First-principles data

triclinic ZnMgSeS in P1, triclinic ((001) plane strained biaxially by +2.4%) was studied in DFT (LDA), where its energy relative to the unstrained cell equals 7.142 meV/atom and its mean in-plane stress, positive in tension equals 2.214 GPa. Within hybrid DFT (HSE06), trigonal Al8LaCa3 in P3m1, trigonal is found to have a theoretical band gap of 0.0 eV. Within r²SCAN+rVV10, trigonal Pt2TiSSe5 in P3m1, trigonal is found to have a theoretical band gap of 0.0 eV. Within PET-OMAD-S (machine-learned potential), orthorhombic Co2N (dicobalt nitride) in Pnnm, orthorhombic ((001) plane strained biaxially by +1.6%) is found to have a lowest optical phonon at the zone centre (negative if imaginary) of 139.1 cm⁻¹.